Calculations on CsCo(SO4)2 (P-1) with r2SCAN+U yield an E_form of -1.65 eV/atom. Calculations on Ba5GaBr5 (C2/m) with r2SCAN+rVV10 yield an E_form of -1.80 eV/atom. With r2SCAN+rVV10, we obtain for Ba2CuAsO (P2_1/m) an E_form of -1.62 eV/atom. Calculations on CaThH4 (P4/mmm) with r2SCAN meta-GGA yield an E_form of -0.62 eV/atom.